DFT results

Compound	Space group	Case	Functional	Remark	Result
orthorhombic ordered RbKSe0.5S0.5	Pmn21, no. 31	-	CAM-B3LYP	-	computed electronic band gap 5.7 eV
tetragonal TiTaGe	I4/mmm, no. 139	-	HSE12+SOC	-	computed electronic band gap 0.0 eV
Cd2Sn2AsSb3	C2	-	r²SCAN	-	unit-cell parameter a 14.21 angstrom; lattice parameter b 6.483 angstrom; cell length c 6.445 angstrom; crystal density 5.637 g/cm^3; mean NN distance 2.721 angstrom; β (conventional cell) 116.4 deg
monoclinic SrC2	C2/m, no. 12	-	PBEsol	-	static k value 9
triclinic SeIBr	P1, no. 1	-	HSE06+D3(BJ)	-	largest normal-mode wavenumber at the simulation cell's Brillouin-zone center 279.6 cm⁻¹
orthorhombic Zn2In	Pmmn, no. 59	-	PBEsol	-	computed electronic band gap 0.0 eV
TiSe2Br2	C2/m	on the lattice of ZrSe2Br2	HSE06+D3	without LO-TO splitting	highest-frequency Γ mode without LO–TO splitting 353 cm⁻¹
tetragonal CaSnS2	P4/mmm, no. 123	-	r²SCAN	-	crystal density 3.869 g/cm^3; mean NN distance 2.879 angstrom; unit-cell parameter a 4.076 angstrom; cell length c 5.759 angstrom; mean distance between the sulfur site and the 6 closest atoms 2.881 angstrom
rhombohedral Ca3MoO6	R-3, no. 148	-	PBEsol	-	B0 116 GPa
orthorhombic SrAuZnSi2	F222, no. 22	-	OFR2	-	density of electronic states g(E) within roughly 0.4 eV on either side of the Fermi level 0.234 states/eV per atom
Mg3Pd4In2	P-3m1	-	LDA	-	density of electronic states g(E) within roughly 0.2 eV on either side of the Fermi level 0.349 states/eV per atom
rhombohedral CsK2BiF6	R3, no. 146	-	r²SCAN	-	static k value 7